Within DD-RSH-CAM, N_Si in β-molybdenum disilicide (P6222, #180) (remark: this charge state isn't settled) is found to have a N–Si nearest-neighbour bond length for charge -1 of 1.72 Å, an off-center displacement of N (charge state -1) of 1.20 Å, a N–Si nearest-neighbour bond length for charge -3 of 1.72 Å, an off-center displacement of N (charge state -3) of 1.80 Å, a N–Si nearest-neighbour bond length for charge -5 of 1.73 Å and an off-center displacement of N (charge state -5) of 1.74 Å.